First-principles data

At the r2SCAN+rVV10 level, Sn2SbO6 (P42/mnm) shows a least plasma energy over polarisations of 2.46 eV, a ratio of the second-greatest to the greatest of the three principal plasma energies of 1, a share of sunlight that a flat surface absorbs of 74 %, a transmittance of daylight through a film 10 nm thick of 79 %, a plasmonic quality −ε1/ε2 at 633 nm of 0.00 and a reflectance at 633 nm of 16 %.
At the r²SCAN level, Ge1 Mg13 O12 (R-3m, no. 166) shows a least plasma energy over polarisations of 0.01 eV, a ratio of the second-greatest to the greatest of the three principal plasma energies of 1, a share of sunlight that a flat surface absorbs of 63 %, a transmittance of daylight through a film 200 nm thick of 9 %, a plasmonic quality −ε1/ε2 at 555 nm of 0.00 and a reflectance at 555 nm of 25 %.
At the r²SCAN level, In3 O4 (Fd-3m, no. 227) shows a least plasma energy over polarisations of 3.07 eV, a ratio of the second-greatest to the greatest of the three principal plasma energies of 1, a share of sunlight that a flat surface absorbs of 67 %, a transmittance of daylight through a film 10 nm thick of 90 %, a plasmonic quality −ε1/ε2 at 633 nm of 0.27 and a reflectance at 633 nm of 26 %.
At the GGA-PBEsol level, Rh2Ir (P63/mmc) (wavelength: 633, thickness: 10) shows a least plasma energy over polarisations of 7.67 eV, a ratio of the second-greatest to the greatest of the three principal plasma energies of 1, a reflectance at 633 nm of 80 %, a plasmonic quality −ε1/ε2 at 633 nm of 0.98, a lightness L* of 91 and a redness a* of 0.00.
According to r²SCAN, CuZnSe2 (R3m) has a least plasma energy over polarisations of 0.72 eV, a ratio of the second-greatest to the greatest of the three principal plasma energies of 1, a share of sunlight that a flat surface absorbs of 57 %, a transmittance of daylight through a film 10 nm thick of 91 %, a plasmonic quality −ε1/ε2 at 633 nm of 0.00 and a reflectance at 633 nm of 10 %.
According to r²SCAN, Ca1 Nd5 P2 S4 (C2/m, no. 12) has a least plasma energy over polarisations of 4.25 eV, a ratio of the second-greatest to the greatest of the three principal plasma energies of 0.88, a share of sunlight that a flat surface absorbs of 50 %, a transmittance of daylight through a film 10 nm thick of 85 %, a plasmonic quality −ε1/ε2 at 633 nm of 0.00 and a reflectance at 633 nm of 4 %.
At the r2SCAN+rVV10 level, K2Cu3Se3 (P63/mcm) shows a least plasma energy over polarisations of 0.05 eV, a ratio of the second-greatest to the greatest of the three principal plasma energies of 1, a share of sunlight that a flat surface absorbs of 64 %, a transmittance of daylight through a film 10 nm thick of 96 %, a plasmonic quality −ε1/ε2 at 633 nm of 0.00 and a reflectance at 633 nm of 4 %.
According to r²SCAN, Hf1 N6 Ti5 (C2/m, no. 12) has a least plasma energy over polarisations of 6.26 eV, a ratio of the second-greatest to the greatest of the three principal plasma energies of 0.97, a share of sunlight that a flat surface absorbs of 23 %, a transmittance of daylight through a film 10 nm thick of 71 %, a plasmonic quality −ε1/ε2 at 633 nm of 3.96 and a reflectance at 633 nm of 87 %.